Relaxed structures from a DFT study of Rh(CH2CHCH2) adsorbed on Al/Rh-terminated RhAl(110) precovered with 3.0 Cl per nm²

They can include metastable forms and reference structures, such as a clean host or a free molecule. Learned potentials proposed many of the starting structures, and made any amorphous part.

A slab (Al32C3Cl3H5Rh33), relaxed in rev-vdW-DF2 with the first 32 atoms held:
76
Lattice="10.3569 0 0 -3.4523 9.7646 0 0 0 25" pbc="T T F"
Rh 0.863 1.221 6
Al 3.452 1.221 6
Rh 6.042 1.221 6
Al 8.631 1.221 6
Al 0 3.662 6
Rh 2.589 3.662 6
Al 5.178 3.662 6
Rh 7.768 3.662 6
Rh -0.863 6.103 6
Al 1.726 6.103 6
Rh 4.315 6.103 6
Al 6.905 6.103 6
Al -1.726 8.544 6
Rh 0.863 8.544 6
Al 3.452 8.544 6
Rh 6.042 8.544 6
Al 0 0 8.114
Rh 2.589 0 8.114
Al 5.178 0 8.114
Rh 7.768 0 8.114
Rh -0.863 2.441 8.114
Al 1.726 2.441 8.114
Rh 4.315 2.441 8.114
Al 6.905 2.441 8.114
Al -1.726 4.882 8.114
Rh 0.863 4.882 8.114
Al 3.452 4.882 8.114
Rh 6.042 4.882 8.114
Rh -2.589 7.324 8.114
Al 0 7.324 8.114
Rh 2.589 7.324 8.114
Al 5.179 7.324 8.114
Rh 0.87 1.225 10.185
Al 3.451 1.231 10.219
Rh 6.046 1.228 10.183
Al 8.628 1.212 10.239
Rh 2.566 3.667 10.215
Al 5.178 3.651 10.242
Rh 7.772 3.658 10.185
Rh -0.878 6.117 10.215
Rh 4.324 6.106 10.187
Rh 0.863 8.533 10.185
Al 3.47 8.546 10.212
Rh 6.068 8.517 10.221
Al -0.011 3.676 10.257
Al 1.716 6.099 10.261
Al 6.922 6.087 10.252
Al -1.717 8.543 10.265
Rh 2.662 0.019 12.242
Rh 9.484 2.397 12.241
Rh 6.026 4.844 12.238
Rh 2.598 7.39 12.237
Al 0.004 0.016 12.338
Al 5.198 0.012 12.313
Rh 4.337 2.39 12.267
Rh 0.896 4.876 12.319
Al 3.479 4.873 12.318
Rh -2.567 7.319 12.338
Rh 4.284 9.754 12.25
Al 6.899 2.405 12.448
Al 1.647 2.46 12.411
Al 8.606 4.775 12.404
Al 5.237 7.254 12.396
Al 0.073 7.371 12.435
Cl 2.737 1.689 14.337
Rh -1.02 6.091 14.309
Cl 4.075 7.935 14.314
H 1.612 4.466 14.514
Cl 7.444 7.427 14.76
C 0.959 5.209 14.986
H 1.475 6.122 15.298
H -0.473 3.691 15.608
C -0.157 4.732 15.717
C -0.951 5.671 16.412
H -0.499 6.579 16.822
H -1.894 5.36 16.864

A slab (Al32C3Cl3H5Rh33), relaxed in rev-vdW-DF2 with the first 32 atoms held:
76
Lattice="10.3569 0 0 -3.4523 9.7646 0 0 0 25" pbc="T T F"
Rh 0.863 1.221 6
Al 3.452 1.221 6
Rh 6.042 1.221 6
Al 8.631 1.221 6
Al 0 3.662 6
Rh 2.589 3.662 6
Al 5.178 3.662 6
Rh 7.768 3.662 6
Rh -0.863 6.103 6
Al 1.726 6.103 6
Rh 4.315 6.103 6
Al 6.905 6.103 6
Al -1.726 8.544 6
Rh 0.863 8.544 6
Al 3.452 8.544 6
Rh 6.042 8.544 6
Al 0 0 8.114
Rh 2.589 0 8.114
Al 5.178 0 8.114
Rh 7.768 0 8.114
Rh -0.863 2.441 8.114
Al 1.726 2.441 8.114
Rh 4.315 2.441 8.114
Al 6.905 2.441 8.114
Al -1.726 4.882 8.114
Rh 0.863 4.882 8.114
Al 3.452 4.882 8.114
Rh 6.042 4.882 8.114
Rh -2.589 7.324 8.114
Al 0 7.324 8.114
Rh 2.589 7.324 8.114
Al 5.179 7.324 8.114
Rh 0.884 1.198 10.215
Al 3.458 1.22 10.242
Rh 6.048 1.219 10.188
Al 8.645 1.22 10.211
Al 0 3.65 10.242
Rh 2.595 3.659 10.17
Rh 7.767 3.661 10.185
Rh -0.863 6.101 10.189
Al 1.724 6.112 10.239
Rh 4.307 6.113 10.214
Al 6.902 6.103 10.226
Rh 6.045 8.535 10.221
Rh 0.843 8.564 10.202
Al 5.182 3.672 10.251
Al -1.712 8.529 10.275
Al 3.438 8.547 10.259
Rh 7.789 0.082 12.247
Rh 4.317 2.46 12.241
Rh 0.894 4.845 12.24
Rh 2.623 0.036 12.339
Rh 9.455 2.425 12.255
Rh 6.115 4.887 12.273
Rh 7.787 7.221 12.276
Rh 2.583 7.295 12.283
Al 5.293 0.019 12.384
Al 1.709 2.472 12.36
Al 6.868 2.494 12.376
Al -1.654 4.811 12.386
Al 3.469 4.87 12.38
Al -0.019 7.237 12.381
Al 5.08 7.37 12.389
Al -3.359 9.687 12.36
Rh 0.712 8.709 14.242
Cl 9.339 0.628 14.289
Cl 6.224 6.644 14.303
Cl 2.617 0.806 14.712
H 2.505 6.699 14.915
H 3.251 9.082 15.142
C 1.553 7.021 15.348
H 0.847 6.211 15.544
C 2.303 9.281 15.648
H 5.635 0.517 16.068
C 1.514 8.21 16.13
H 0.781 8.357 16.928

A slab (Al32C3Cl3H5Rh33), relaxed in rev-vdW-DF2 with the first 32 atoms held:
76
Lattice="10.3569 0 0 -3.4523 9.7646 0 0 0 25" pbc="T T F"
Rh 0.863 1.221 6
Al 3.452 1.221 6
Rh 6.042 1.221 6
Al 8.631 1.221 6
Al 0 3.662 6
Rh 2.589 3.662 6
Al 5.178 3.662 6
Rh 7.768 3.662 6
Rh -0.863 6.103 6
Al 1.726 6.103 6
Rh 4.315 6.103 6
Al 6.905 6.103 6
Al -1.726 8.544 6
Rh 0.863 8.544 6
Al 3.452 8.544 6
Rh 6.042 8.544 6
Al 0 0 8.114
Rh 2.589 0 8.114
Al 5.178 0 8.114
Rh 7.768 0 8.114
Rh -0.863 2.441 8.114
Al 1.726 2.441 8.114
Rh 4.315 2.441 8.114
Al 6.905 2.441 8.114
Al -1.726 4.882 8.114
Rh 0.863 4.882 8.114
Al 3.452 4.882 8.114
Rh 6.042 4.882 8.114
Rh -2.589 7.324 8.114
Al 0 7.324 8.114
Rh 2.589 7.324 8.114
Al 5.179 7.324 8.114
Rh 0.868 1.22 10.232
Al 3.451 1.222 10.23
Rh 6.039 1.222 10.184
Al 8.637 1.227 10.217
Al -0.012 3.662 10.241
Rh 2.592 3.658 10.211
Rh 7.765 3.664 10.184
Rh -0.882 6.117 10.18
Al 1.729 6.101 10.235
Rh 4.316 6.106 10.183
Al 6.902 6.097 10.229
Rh 0.865 8.534 10.2
Rh 6.06 8.546 10.208
Al 5.169 3.66 10.269
Al -1.712 8.536 10.271
Al 3.446 8.546 10.252
Rh 7.748 0.092 12.247
Rh 0.844 4.9 12.224
Rh 4.33 2.362 12.279
Rh 9.411 2.437 12.272
Rh 6.044 4.886 12.256
Rh 7.747 7.243 12.307
Rh 2.561 7.314 12.281
Al 5.112 7.421 12.309
Rh -0.771 9.763 12.277
Al 1.634 2.517 12.402
Al 6.836 2.5 12.387
Al -1.692 4.836 12.377
Al 3.428 4.834 12.43
Al -0.028 7.322 12.404
Al -3.352 9.686 12.367
Al 1.793 9.72 12.379
Cl 9.375 0.716 14.273
Cl 2.676 1.647 14.315
Rh 4.606 6.029 14.254
Cl 7.004 6.61 14.641
H 1.912 6.143 14.885
H 3.336 8.238 15.143
C 2.767 5.613 15.313
H 2.584 4.553 15.512
C 4.045 7.621 15.699
C 3.686 6.334 16.142
H 4.885 8.145 16.158
H 4.238 5.842 16.948

A slab (Al32C3Cl3H5Rh33), relaxed in rev-vdW-DF2 with the first 32 atoms held:
76
Lattice="10.3569 0 0 -3.4523 9.7646 0 0 0 25" pbc="T T F"
Rh 0.863 1.221 6
Al 3.452 1.221 6
Rh 6.042 1.221 6
Al 8.631 1.221 6
Al 0 3.662 6
Rh 2.589 3.662 6
Al 5.178 3.662 6
Rh 7.768 3.662 6
Rh -0.863 6.103 6
Al 1.726 6.103 6
Rh 4.315 6.103 6
Al 6.905 6.103 6
Al -1.726 8.544 6
Rh 0.863 8.544 6
Al 3.452 8.544 6
Rh 6.042 8.544 6
Al 0 0 8.114
Rh 2.589 0 8.114
Al 5.178 0 8.114
Rh 7.768 0 8.114
Rh -0.863 2.441 8.114
Al 1.726 2.441 8.114
Rh 4.315 2.441 8.114
Al 6.905 2.441 8.114
Al -1.726 4.882 8.114
Rh 0.863 4.882 8.114
Al 3.452 4.882 8.114
Rh 6.042 4.882 8.114
Rh -2.589 7.324 8.114
Al 0 7.324 8.114
Rh 2.589 7.324 8.114
Al 5.179 7.324 8.114
Rh 0.907 1.202 10.213
Rh 6.062 1.222 10.215
Al 8.635 1.221 10.235
Al 0.006 3.659 10.2
Rh 2.581 3.668 10.214
Al 5.174 3.67 10.209
Rh 7.759 3.662 10.189
Rh -0.858 6.097 10.186
Al 1.717 6.115 10.248
Rh 4.313 6.097 10.192
Al 6.89 6.095 10.235
Rh 0.833 8.564 10.214
Rh 6.025 8.55 10.182
Al 3.469 1.217 10.27
Al -1.722 8.536 10.264
Al 3.456 8.546 10.26
Rh -0.84 2.469 12.185
Rh 4.38 2.485 12.228
Rh 7.712 7.295 12.235
Al 5.237 0.12 12.344
Rh 0.768 4.85 12.255
Rh 6.054 4.813 12.266
Rh 2.602 7.336 12.258
Al -3.406 9.738 12.324
Rh 4.456 9.746 12.307
Al 1.815 2.383 12.366
Al 8.553 4.89 12.376
Al 3.366 4.963 12.374
Al -0.094 7.187 12.399
Al 5.167 7.299 12.402
Rh -0.878 9.734 12.443
Al 6.958 2.44 12.469
Rh 1.025 8.452 14.055
Cl 0.832 3.329 14.29
Cl 4.451 4.159 14.286
Cl 7.343 1.248 14.446
C 1.958 0.216 14.555
H 0.865 0.193 14.703
H 2.352 1.185 14.88
C -0.82 8.861 15.213
H -1.377 7.918 15.274
C 0.34 9.02 15.994
H 4.185 0.259 16.191
H 0.629 8.243 16.708

A slab (Al32C3Cl3H5Rh33), relaxed in rev-vdW-DF2 with the first 32 atoms held:
76
Lattice="10.3569 0 0 -3.4523 9.7646 0 0 0 25" pbc="T T F"
Rh 0.863 1.221 6
Al 3.452 1.221 6
Rh 6.042 1.221 6
Al 8.631 1.221 6
Al 0 3.662 6
Rh 2.589 3.662 6
Al 5.178 3.662 6
Rh 7.768 3.662 6
Rh -0.863 6.103 6
Al 1.726 6.103 6
Rh 4.315 6.103 6
Al 6.905 6.103 6
Al -1.726 8.544 6
Rh 0.863 8.544 6
Al 3.452 8.544 6
Rh 6.042 8.544 6
Al 0 0 8.114
Rh 2.589 0 8.114
Al 5.178 0 8.114
Rh 7.768 0 8.114
Rh -0.863 2.441 8.114
Al 1.726 2.441 8.114
Rh 4.315 2.441 8.114
Al 6.905 2.441 8.114
Al -1.726 4.882 8.114
Rh 0.863 4.882 8.114
Al 3.452 4.882 8.114
Rh 6.042 4.882 8.114
Rh -2.589 7.324 8.114
Al 0 7.324 8.114
Rh 2.589 7.324 8.114
Al 5.179 7.324 8.114
Rh 0.864 1.203 10.191
Rh 6.024 1.239 10.204
Rh 2.616 3.646 10.197
Al 0.008 3.663 10.212
Rh 7.78 3.67 10.208
Rh -0.869 6.091 10.202
Al 1.734 6.082 10.24
Rh 4.324 6.102 10.173
Al -1.726 8.535 10.215
Rh 0.878 8.531 10.18
Al 3.462 8.553 10.246
Rh 6.039 8.556 10.218
Al 3.468 1.205 10.256
Al 8.623 1.223 10.263
Al 5.189 3.663 10.253
Al 6.901 6.113 10.255
Rh -0.735 2.445 12.241
Rh 2.623 7.276 12.244
Rh -0.816 9.658 12.235
Al 1.796 2.368 12.324
Rh 4.334 2.423 12.331
Rh 0.926 4.787 12.256
Rh 6.032 4.893 12.256
Al 0.081 7.232 12.343
Rh -2.496 7.325 12.263
Rh 4.32 9.739 12.288
Al 10.295 0.043 12.439
Al 7.011 2.462 12.36
Al 3.461 4.879 12.394
Al 5.205 7.316 12.388
Al 1.733 9.648 12.405
Al 8.566 4.939 12.458
Rh 5.825 1.328 14.229
Cl -0.625 4.11 14.309
Cl -2.376 8.995 14.319
Cl 3.689 2.508 14.742
H 8.252 0.205 14.95
H 2.716 8.574 15.211
C 7.672 1.033 15.369
H 8.243 1.947 15.546
C 2.257 9.446 15.684
C 6.514 0.75 16.144
H 1.256 9.3 16.095
H 6.156 1.436 16.917

A slab (Al32Cl3Rh32), relaxed in rev-vdW-DF2 with the first 32 atoms held:
67
Lattice="10.3569 0 0 -3.4523 9.7646 0 0 0 25" pbc="T T F"
Rh 0.863 1.221 6
Al 3.452 1.221 6
Rh 6.042 1.221 6
Al 8.631 1.221 6
Al 0 3.662 6
Rh 2.589 3.662 6
Al 5.178 3.662 6
Rh 7.768 3.662 6
Rh -0.863 6.103 6
Al 1.726 6.103 6
Rh 4.315 6.103 6
Al 6.905 6.103 6
Al -1.726 8.544 6
Rh 0.863 8.544 6
Al 3.452 8.544 6
Rh 6.042 8.544 6
Al 0 0 8.114
Rh 2.589 0 8.114
Al 5.178 0 8.114
Rh 7.768 0 8.114
Rh -0.863 2.441 8.114
Al 1.726 2.441 8.114
Rh 4.315 2.441 8.114
Al 6.905 2.441 8.114
Al -1.726 4.882 8.114
Rh 0.863 4.882 8.114
Al 3.452 4.882 8.114
Rh 6.042 4.882 8.114
Rh -2.589 7.324 8.114
Al 0 7.324 8.114
Rh 2.589 7.324 8.114
Al 5.179 7.324 8.114
Rh 0.863 1.22 10.214
Al 3.445 1.218 10.247
Rh 6.039 1.233 10.193
Rh 2.597 3.647 10.209
Al -0.001 3.668 10.224
Al 5.179 3.655 10.243
Rh 7.767 3.661 10.181
Rh -0.878 6.108 10.18
Al 1.73 6.098 10.241
Rh 4.329 6.107 10.197
Al -1.732 8.539 10.222
Rh 0.874 8.531 10.176
Al 3.465 8.544 10.223
Rh 6.049 8.544 10.241
Al 8.623 1.226 10.251
Al 6.92 6.095 10.251
Rh -0.849 2.476 12.241
Rh 0.871 4.869 12.224
Rh 6.037 4.853 12.245
Rh -0.824 9.681 12.215
Rh 4.366 2.366 12.285
Rh -2.489 7.31 12.279
Rh 2.59 7.371 12.253
Rh 4.242 9.761 12.265
Al 10.288 0.094 12.411
Al 6.934 2.427 12.428
Al -1.717 4.888 12.435
Al 3.442 4.886 12.357
Al 5.277 7.245 12.399
Al 0.072 7.263 12.389
Al 1.697 9.759 12.356
Al 1.698 2.468 12.52
Cl 4.231 8.1 14.287
Cl -2.516 8.931 14.285
Cl 3.041 2.519 14.43
